| crystal | theory | remark | log10 of the doping limit in cm⁻³ |
|---|---|---|---|
| BP:Be (N_Be = 10^18 cm⁻³, T_growth = 1100 °C, anion share = 0.5) | VASP (PBEsol) | in holes, at the solubility limit | 19.55 |
| GaAs:Be (N_Be = 10^15.5 cm⁻³, T_growth = 600 °C, anion share = 0.5) | Our DFT code (r²SCAN) | in holes, at the solubility limit | 20.37 |
| germanium (dopant: gallium, concentration: 10^20.5 atoms/cm³, growth temperature: 800 °C) | HSE (25% exact exchange in Si, 33% in Ge) defect energies with mass action | in holes, at the solubility limit | 20.64 |
| CdTe, doped with 10^17 cm⁻³ P, grown at 800 °C with anion share 0 and 10^0 bar of hydrogen | Our DFT code (r²SCAN) | in holes, at the solubility limit | 19.64 |
| silicon (dopant: aluminum, concentration: 10^19 atoms/cm³, growth temperature: 1000 °C) | VASP (PBEsol with hybrid band edges) | in holes, at the solubility limit | 19.16 |
| SnS, doped with 10^20.1 cm⁻³ Na, grown at 600 °C with anion share 0.9 | Our DFT code (r²SCAN) | in holes, at the solubility limit | 20.63 |
| crystal of GaP with beryllium doping of 10^17.7 per cm³, thermally annealed at 500 °C following 700 °C growth at anion share 0.7 under hydrogen at 10^−2 bar | VASP (PBEsol with hybrid band edges) | in holes, at the solubility limit | 18.23 |
| GaSb:Be (N_Be = 10^20.56 cm⁻³, T_growth = 700 °C, anion share = 0.9) | HSE (33% exact exchange) defect energies in mass action | in holes, at the solubility limit | 20.22 |